Simulation summary

- Co$_{2}$Cu$_{2}$NiAg in Amm2, No. 38, 1/1 SL: GGA-PBEsol average distance d$_{avg}$ from Cu to the 12 nearest atoms 2.550 Å